First-principles data

monoclinic NaMgBO3 in #15, +1% [100] uniaxial strain, lateral dimensions fixed; DFT (PBEsol); energy relative to the unstrained cell: 0.760 meV/atom; uniaxial stress, positive in tension: 2.384 GPa
orthorhombic RuPtO4 in #65, [010] axis strained uniaxially by +0.5%; SevenNet-l3i5 (machine-learned potential); energy relative to the unstrained cell: 0.291 meV/atom; uniaxial stress, positive in tension: 1.674 GPa
SiGe in P-6m2, -0.5% biaxial strain in the (10-10) plane; GFN1-xTB (tight binding); energy relative to the unstrained cell: 0.560 meV/atom; mean in-plane stress, positive in tension: -0.771 GPa
cubic C in #227, -1.5% isotropic strain within the (111) plane; DFT (PBE); energy relative to the unstrained cell: 10.49 meV/atom; mean in-plane stress, positive in tension: -19.84 GPa
monoclinic Mo3Ag in #10, +3% [100] uniaxial strain, lateral dimensions fixed; EAM (force field); energy relative to the unstrained cell: 13.96 meV/atom; uniaxial stress, positive in tension: 8.918 GPa
trigonal Mo2SSe3 in #164, +0.8% isotropic strain within the (0001) plane; PET-OMat-S+D3(BJ) (machine-learned potential); energy relative to the unstrained cell: 1.706 meV/atom; mean in-plane stress, positive in tension: 1.756 GPa
monoclinic B6N5P in #8, +1.2% isotropic strain within the (001) plane; MACE-MPA-0 (machine-learned potential); energy relative to the unstrained cell: 3.469 meV/atom; mean in-plane stress, positive in tension: 6.563 GPa
tetragonal HfZrO4 in #115, strained +2.25% in shear between [110] and [001]; AM05; energy relative to the unstrained cell: 0.484 meV/atom; shear stress: 0.435 GPa